DFT results

At the ωB97M-V/SMD//B3LYP-D4 level, the aqueous cleavage of the Si-O bond of Si(OSi(OH)3)2F-OSi(OH)3 (a cluster model of SiO2) by OH⁻ (3 additional explicit water molecules, 1 M etchant, associative mechanism) (remark: this method missed its lab check; rough, as its top isn't a saddle) shows a gas-phase electronic energy component of the Gibbs free energy of activation at 25 °C of 51.8 kJ/mol, a continuum solvation contribution to ΔG‡ at 25 °C of -4.7 kJ/mol and a zero-point energy contribution to the Gibbs free energy of activation at 25 °C of 2.2 kJ/mol.

According to transition-state theory on HSE06-D3(BJ)//r2SCAN+rVV10, the reaction O-Pd(acac)* + HCOOH → O-Pd(O2CH)* + Hacac (co-reactant's ligand exchange; following O-H* + Pd(acac)2 → O-Pd(acac)* + Hacac; the grafted Pd is bonded to one O and one OH of the surface) on α-cristobalite SiO2(101) surface with 4.9 single silanol groups/nm² (calculated in a cell of 1.63 square nanometers) (remark: r2SCAN+rVV10 missed its lab check on barriers; the products lie above the transition state) has a log10 reaction rate (s⁻¹ per free site, from the gas, 1 Torr, 100 °C) of -5.5, a log10 reaction rate (s⁻¹ per free site, from the gas, 1 Torr, 200 °C) of -4.1, a log10 reaction rate (s⁻¹ per free site, from the gas, 1 Torr, 300 °C) of -3.2, a log10 reaction rate (s⁻¹ per free site, from the gas, 1 Torr, 400 °C) of -2.5, a common logarithm of the rate coefficient in s⁻¹ for reaction from the adsorbed state at T = 100 °C of -4.9 and a common logarithm of the rate coefficient in s⁻¹ for reaction from the adsorbed state at T = 200 °C of -1.1.

According to LAK on r2SCAN+rVV10 geometries, 2H-MoTe2 (space group P63/mmc) doped with 1.6×10²¹ cm⁻³ vanadium occupying 12.5% of the molybdenum sites (layered bulk, neutral dopants in a periodic supercell, undoped r2SCAN+rVV10 lattice parameters, without SOC) (remark: not checked against measurements; its carriers are neither clearly free nor bound; the valence band edge is ill-defined) has a band centre of the majority-spin V d states in the conduction band above the VBM of 1.25 eV, a bottom of the majority-spin V d level in the conduction band, above the valence band edge of 0.90 eV, a top of the spin-majority V d-derived band in the CB, measured from the VBM of 1.85 eV, a filling fraction of the majority-spin V d state in the conduction band of 0.0 % and a share on V of the majority-spin V d level in the conduction band of 36 %.

According to harmonic transition-state theory on rev-vdW-DF2, the reaction CH3C(CH2)CH3* → CH3C(CH)CH3* + H* on Mo/Si-terminated tetragonal MoSi2(110) (remark: this method missed its lab check on barriers) has a log10(k_1/s⁻¹), forward step, T = 200 °C of 8.3, a log10(k_1/s⁻¹), forward step, T = 300 °C of 9.2, a log10(k_1/s⁻¹), forward step, T = 400 °C of 9.9, a log10 of the reverse rate constant in s⁻¹ at 300 °C, per site at unit coverages of 9.1 and a log10 of the fraction of gas-phase collisions with the surface that lead to reaction at 300 °C of -0.1.

At the DD-r2SCAN level, Sc on Mg's site next to a vacancy of O in MgO in Fm-3m (in its lowest form at each charge) (remark: the pair may not be bound; not checked against measurements) shows a relaxation volume in charge state +2 with the Fermi level at the valence band maximum of 8.4 Å³ and a relaxation volume at charge +2, Fermi level at the bottom of the conduction band of 29.1 Å³.

At the LAK on r2SCAN geometries level, an H atom (neighbours In at 1.77 Å (which has 4 O); nearest O at 2.64 and 2.75 Å) at an O vacancy holding one H (charge -1; as H on metal; the missing O was bonded to 2 In, 1 Ga and 1 Zn; nearest metals Ga at 1.6 Å, In at 2.1 Å, In at 2.2 Å, Zn at 2.9 Å and Zn at 3.0 Å) in amorphous indium gallium zinc oxide with an atomic ratio of In:Ga:Zn = 3:2:1 (remark: such values missed their lab check, which had only other elements; a learned potential made the glass; it may ionize in a larger cell; metals trap two of the electrons, and in HSE06 such forms are almost never as stable as charge +1) shows a ²H quadrupole coupling constant C_Q of 0.053 MHz and an asymmetry parameter of the nuclear quadrupole interaction of 0.03.

At the ωB97M-V//r2SCAN+rVV10 level, the ligand transfer F* + SiCl(CH3)3 → Cl* + SiF(CH3)3, which hands Cl to a top Sc atom (originally bonded to 5 F) on 5-fold site on the ScF3(100) surface (simulation cell with a 1.62 nm² cross-section parallel to the surface) (remark: not checked against measurements) shows an energy of the deepest well located, relative to the separated reactants of -1.79 eV and a reaction energy from the deepest bound state found to the separated products of 1.40 eV.

According to harmonic transition-state theory on rev-vdW-DF2, CH3CC(ads) → CH2CC(ads) + H(ads) on Al-terminated NiAl(100) (remark: this method missed its lab check on barriers) has a log10(k_1/s⁻¹), forward step, T = 200 °C of 1.1, a log10(k_1/s⁻¹), forward step, T = 300 °C of 3.1, a log10(k_1/s⁻¹), forward step, T = 400 °C of 4.5 and a log10 of the reverse rate constant in s⁻¹ at 300 °C, per site at unit coverages of 0.3.

At the r2SCAN+rVV10//rev-vdW-DF2 level, RhCl(CO)2 adsorbed on silicon-terminated RhSi(011) with the MnP structure (lattice axes b < a < c) and a precoverage of 20.2 Rh per nm² (1.58 nm² of surface per periodic cell) (remark: the same calculation in rev-vdW-DF2 missed its lab check on clean surfaces; the surface itself rearranges; an adsorbed state may be short-lived; it may split as it lands) shows an adsorption energy, with more negative values meaning stronger binding of -5.37 eV.

According to LAK on r2SCAN geometries, an O atom (neighbours In at 2.08 Å (which has 4 O), In at 2.09 Å (4 O), In at 2.18 Å (6 O); 2.89 Å from the defect) at an O vacancy with one H 3.4 Å away (charge 0; as H on metal; the missing O was bonded to 2 In and 1 Ga; the metals nearest to the vacant site are In at 2.0 Å, In at 2.1 Å, In at 3.4 Å, In at 3.5 Å and In at 3.7 Å) in amorphous oxide of In and Ga in the atomic ratio 3:1 (remark: not checked against measurements; a learned potential made the glass; this form is never the stable one in HSE06) has a ¹⁷O Fermi contact term of -102 MHz, a principal value of A(¹⁷O) with the smallest magnitude of -79.0 MHz, an intermediate-magnitude principal value of the ¹⁷O hyperfine tensor of -80.0 MHz and a ¹⁷O hyperfine tensor eigenvalue of greatest magnitude of -149 MHz.

At the r2SCAN+rVV10//rev-vdW-DF2 level, the reaction Co(tmeda)Cl2(g) + 1/2 (CH3)3CNH2(g) → Co(s) + 5/6 tmeda(g) + 1/2 CH3C(CH2)NH2(g) + 7/12 C2H4(g) + 1/3 HCN(g) + 2 HCl(g) (tmeda: tetramethylethylenediamine) (remark: this method missed its lab check, putting depositions too far uphill) shows an electronic energy of reaction of 3.48 eV, a Δ_rG at 200 °C, p_i = 1 bar for every gas of 1.15 eV, a Δ_rG at 300 °C, p_i = 1 bar for every gas of 0.75 eV and a Δ_rG at 400 °C, p_i = 1 bar for every gas of 0.34 eV.

At the r2SCAN meta-GGA level, the Be_{i}-Be_{Ga} complex in wurtzite gallium nitride in P6_3mc, hexagonal (charge +1, Cs symmetry, local vibrational mode: the 3rd highest of 10) (remark: may lie within the host's longitudinal optical band) shows a mode kinetic energy fraction on the defect Be with the longer nearest-neighbor Be–N distance of 0.42, a fraction of the mode's kinetic energy on one N atom 1.59 Å from the defect Be atom of 0.23, a fraction of the mode's kinetic energy on one N atom 1.68 Å from the defect Be atom of 0.10, a fraction of the mode's kinetic energy on the defect Be atom that is closer to its nearest N of 0.06, a fraction of the mode's kinetic energy on one N atom 1.79 Å from the defect Be atom of 0.02 and an angle between the c axis and the displacement of the defect Be atom farther from its nearest N of 41 deg.

At the rev-vdW-DF2 level, adsorbed P(CH3)3 on Al/Cu-terminated θ-CuAl2(101) (1.41 nm² of surface per periodic cell) (remark: not checked against measurements) shows an integral adsorption energy per adsorbate at 0.7 nm⁻² (negative if bound) of -1.11 eV, an integral adsorption energy per adsorbate at 1.4 nm⁻² (negative if bound) of -1.09 eV, an integral adsorption energy per adsorbate at 2.1 nm⁻² (negative if bound) of -1.03 eV and an integral adsorption energy per adsorbate at 2.8 nm⁻² (negative if bound) of -0.93 eV.

At the HSE06 hybrid DFT level, a La_{Li} center in rhombohedral lithium niobate in R3c, rhombohedral (remark: less sure for a partly filled d or f shell; the host's gap is unsure) shows a trap depth E_c − E_t (+/2+) of 0.78 eV.

At the r2SCAN molecular dynamics level, the recoil ejection of MoF from the surface of F-doped ML MoS2, 1.4 nm⁻² of F on S sites (15.72 eV recoil along the outward surface normal applied to MoF as a unit, bridging ligands included, 5 Mo-S and 2 F-Mo surface bonds, Mo 1.58 Å beneath the topmost atom, 1.40 nm² supercell, T = 0 K, single MD trajectory) shows a surface-normal KE of MoF at 10.24 fs of 12.65 eV, a surface-normal KE of MoF at 22.61 fs of 7.38 eV, a surface-normal KE of MoF at 40.31 fs of 5.52 eV, a surface-normal KE of MoF at 54.83 fs of 5.33 eV, a surface-normal KE of MoF at 73.6 fs of 4.94 eV and a surface-normal KE of MoF at 91.1 fs of 4.29 eV.

According to ωB97M-V//ωB97X-D3(BJ), the gas-phase dissociative ionization e⁻ + Ir(iPr-amd)(C2H4) → Ir(C2H4)⁺ + iPr-amd + 2 e⁻ (iPr-amd: N,N'-diisopropylacetamidinato) (remark: not checked against measurements) has a reaction threshold energy from thermochemistry at 0 K of 11.18 eV.

According to HSE06 on r2SCAN geometries, an O atom (bonded to 1 In and 3 Zn; 3.47 Å from the defect) at an O vacancy (charge 0; the missing O was bonded to 1 Ga and 3 Zn; nearest metals Zn at 1.5 Å, Ga at 1.6 Å, Zn at 2.0 Å, Zn at 2.7 Å and Zn at 3.5 Å) in amorphous indium gallium zinc oxide with an atomic ratio of In:Ga:Zn = 1:3:6 (remark: such values missed their lab check; a learned potential made the glass) has a ¹⁷O quadrupolar coupling constant C_Q of -1.18 MHz.

At the DD-PBE0 on HSE06 geometries level, the Ge_{Al}-Be_{Al} complex in w-aluminum nitride (charge -1, spin 1/2, about Cs symmetry, nucleus: Ge with 4 N at 1.95 to 2.00 Å, part of the defect and with the most spin) (remark: this charge is never the stable one; the isotropic part lacks core polarization) shows an isotropic ⁷³Ge hyperfine constant of -496 MHz and a ⁷³Ge anisotropic hf coupling A_aniso (A∥ = A_iso + 2A_aniso) of -8.66 MHz.

According to r2SCAN+rVV10, monoclinic (P21/c) HfO2 with Ca on 6.25% of the cation sites and W on 6.25% of the cation sites (stress-free, one quasi-random Hf28Ca2W2O64 cell) (remark: not checked against measurements) has an E − E_Pca2_1 of -32.3 meV per formula unit.

At the r2SCAN meta-GGA level, a Zn atom (bonded to 4 O; 2.39 Å from the defect) at interstitial H (charge +1; as a hydroxyl; nearest metals Zn at 2.4 Å, Zn at 2.5 Å, Zn at 2.6 Å, Zn at 2.6 Å and Ga at 2.8 Å) in amorphous Ga-Zn oxide (Ga:Zn = 1:5) (remark: such values missed their lab check; a learned potential made the glass; the sign means little, as η is near 1) shows a ⁶⁷Zn quadrupole coupling constant (C_Q) of -14.9 MHz and an asymmetry parameter of the nuclear quadrupole interaction of 0.98.

At the ωB97X-D3(BJ) level, the TS of the ligand exchange RhH(CO)4(g) + In(CH3)3(g) → Rh(CH3)(CO)4(g) + InH(CH3)2(g) (reaction path with spin multiplicity 1) shows an incipient In–H bond distance of 1.81 Å and a Mayer bond order of the forming In-H bond of 0.60.

At the r2SCAN meta-GGA level, decohesion between adjacent (100) planes in PtCu3 in Pm-3m, cubic (L12, cleavage-plane spacing 1.84 Å, Cu+Pt-terminated on one side and Cu-terminated on the other) shows a bonds cut per unit area of the cleavage plane of 59.0 per nm² and a longitudinal stiffness coefficient C_nnnn along the plane normal n of 235 GPa.

According to PBEsol ΔSCF on HSE06 geometries, an O atom (bonded to 1 Al at 1.80 Å, 1 Ga at 1.90 Å and 2 Zn at 2.01 to 2.19 Å; 2.6 Å from the defect's centre; 0.4 Å into the amorphous Al2O3 from the interface) at an O vacancy with added N (charge +2; spin moment 1 μB; 0.6 Å into the amorphous InGaZn4O7 from the interface) in a stack of amorphous Al2O3 on amorphous InGaZn4O7 (remark: atoms' shifts narrowly missed their lab check; one small model of the interface; includes a wider rearrangement of the stack) has an initial-state contribution to the O 1s core-level shift relative to the same atom without the defect of 0.04 eV and a screening part of the defect-induced O 1s core-level shift (same atom, with vs. without the defect) of 0.07 eV.

According to r2SCAN with HSE06 band edges, an Ir_{Mg} center in ordered Mg0.25Zn0.75Se in P-43m, cubic (atomically ordered alloy, growth limit most favourable to defect formation, iridium and magnesium chemical potentials of 0 and -2.32 eV, respectively, measured from the elements) (remark: an unsure finite-size correction; not checked against measurements) has a formation energy in the +3 charge state with the Fermi level at the valence band maximum of 0.87 eV.